Calculated properties

Task: estimate the r²SCAN result for neutral V_{Nb} in Ca7Y8Mn8GeNb8O48 in P1, no. 1 (niobium-rich environment).
Answer: formation energy 4.85 eV

Task: estimate the r²SCAN result for neutral V_{Ir} in Ir19Al16Si26 in I4/mmm, no. 139 (iridium-rich environment).
Answer: formation energy 0.39 eV